Within r2SCAN on r2SCAN+rVV10 geometries, a free-standing (001) slab of polar orthorhombic (Pca21) ZrO2 with 6 cation layers (polar axis c, with 2 × (O added as a peroxide) on each face per 27 Å² cell, faces named by its polarization as cut) (remark: not checked against measurements; the film left that phase as it relaxed, and what it became depends on the search; rough, as the bare film leaves this phase) is found to have a chemisorption energy per O from O2 as a peroxo species on the bare film (negative when favoured) of 0.324 eV.